First-principles data

- gas-phase reaction Si(CH3)3(OCH(CH2N(CH3)2)(CH3)) → Si(CH3)3(OC(CH2)(CH3)) + HN(CH3)2: PBE0-D3(BJ) (remark: not checked against measurements) reaction enthalpy at 298 K 64.4 kJ/mol, reaction entropy at 298 K and 1 bar 193 J/(mol K)
- gas-phase reaction GaMe2(OiPr) + NH3 → GaMe2(NH2) + iPrOH: r2SCAN-D4//PBE0-D3(BJ) (remark: not checked against measurements) reaction enthalpy at 298 K 25.4 kJ/mol
- abstraction Zn(C2H5)2(g) + CH3(g) → Zn(CH3CH)(C2H5)(g) + CH4(g): ωB97M-V//ωB97X-D3(BJ) reaction enthalpy at 298 K -42.5 kJ/mol, Gibbs energy of reaction at 100 °C and 1 bar -45.3 kJ/mol, Gibbs energy of reaction at 200 °C and 1 bar -45.8 kJ/mol, Gibbs energy of reaction at 300 °C and 1 bar -46.1 kJ/mol, Gibbs energy of reaction at 400 °C and 1 bar -46.3 kJ/mol
- gas-phase reaction Al(CH3)I2 → Al(CH3)I + I: PBE0-D3(BJ) (remark: not checked against measurements) reaction enthalpy at 298 K 332.8 kJ/mol, reaction entropy at 298 K and 1 bar 140 J/(mol K)
- gas-phase reaction Ga(NiPr2)3 → Ga(NHiPr)(NiPr2)2 + propene: ωB97M(2)//PBE0-D3(BJ) (remark: not checked against measurements) reaction enthalpy at 298 K 46.3 kJ/mol
- the gas-phase reaction cyclo[C(CH3)CH2CH2CHCHCH] → cyclo[C(CH3)CHCH2CHCHCH] + H: rev-vdW-DF2//PBE0-D3(BJ) (remark: not checked against measurements) reaction enthalpy at 298 K 308.1 kJ/mol
- gas-phase reaction IrF5 → IrF4 + F: CCSD(T)//PBE0-D3(BJ) (remark: not checked against measurements) reaction enthalpy at 298 K 163.5 kJ/mol
- addition reaction RuOF4 + HCl → Ru(OH)ClF4 in the gas phase: r2SCAN-D4//ωB97X-D3(BJ) (remark: not checked against measurements; spin-contaminated) reaction enthalpy at 298 K 18.6 kJ/mol
- the gas-phase protolysis Al(CH3)3 + H2O2 → Al(CH3)2(OOH) + CH4: r2SCAN-D4//ωB97X-D3(BJ) reaction enthalpy at 298 K -164.9 kJ/mol
- gas-phase reaction MoCp(CO)2(NO) → Mo(CO)2(NO) + Cp: ωB97M(2)//PBE0-D3(BJ) (remark: not checked against measurements; far from the other functionals) reaction enthalpy at 298 K 539.9 kJ/mol
- the gas-phase oxidative addition WCp2 + H2O → WHCp2(OH): PW6B95-D3(BJ)//ωB97X-D3(BJ) (remark: the same calculation in ωB97M-V missed its lab check on transition metals' reaction enthalpies; strong spin-orbit coupling is left out) reaction enthalpy at 298 K -146.5 kJ/mol
- SiH2Cl2 + CH3OH → SiH2ClOCH3 + HCl (gas-phase protonolysis): r2SCAN-D4//ωB97X-D3(BJ) reaction enthalpy at 298 K -15.0 kJ/mol
- gas-phase reaction TiCl3(NEtMe) → TiHCl3 + MeN=CHMe: r2SCAN-D4//PBE0-D3(BJ) (remark: not checked against measurements) reaction enthalpy at 298 K 226.8 kJ/mol
- gas-phase reaction Ni(Me-amd)2 → NiH(Me-amd) + CH3NC(CH3)NCH2, Me-amd: N,N'-dimethylacetamidinate: CCSD(T)//PBE0-D3(BJ) (remark: not checked against measurements; a large T1 diagnostic; a ground state's spin is unsure) reaction enthalpy at 298 K 304.6 kJ/mol
- addition reaction MoOCl3 + H2O → Mo(OH)2Cl3 in the gas phase: PW6B95-D3(BJ)//ωB97X-D3(BJ) (remark: not checked against measurements) reaction enthalpy at 298 K 2.0 kJ/mol
- gas-phase reaction Hf(N(CH3)2)3Cp + SiH3OH → Hf(N(CH3)2)2(OSiH3)Cp + HN(CH3)2, second reactant: a molecular model of a lone silanol, in its smallest model; surface modeled: silica: PW6B95-D3(BJ)//ωB97X-D3(BJ) (remark: not checked against measurements) reaction enthalpy at 298 K -95.9 kJ/mol